Formula, Symmetry, Case, Method, Remark, Result
InVO4, I41/a, -, GGA-PBEsol, -, lowest optical phonon at the zone centre (negative if imaginary) 126.9 cm⁻¹; mean electronic relative permittivity 5.978; long-wavelength refractive index (mean over directions) 2.445; birefringence (extraordinary less ordinary index) -0.152
Ga₂In₄P₃As₃, "P3m1, #156", at a pressure of 4 GPa, HSE, -, volume 23.9 Å³ per atom
Rb3InP2, Ibam, on the lattice of K3InP2, r2SCAN+D4+SOC, -, calculated smallest direct gap 1.316 eV
1T-tantalum diselenide, -, -, r2SCAN+D3(BJ), without LO-TO splitting, highest zone-center phonon frequency 269 cm⁻¹
Be₂Li₃NaS₄, "Cm, #8", at a pressure of 8 GPa, PET-OMAD-S (machine-learned potential), -, volume 13.5 Å³ per atom
D019 Ir₃W, -, -, LAK, -, density of states within about 0.4 eV of the Fermi level 0.517 states/eV per atom
AlIn3N4, P-43m, -, GGA-PBEsol, -, lowest optical phonon at the zone centre (negative if imaginary) 118.7 cm⁻¹
TiCo2P2, P-3m1, -, AM05, -, volume 12.6 Å³ per atom